Computed values

PW91 run on ZnGeN2 (R3m), at 12 GPa finished: lowest optical phonon at the zone centre (negative if imaginary) = 111.6 cm⁻¹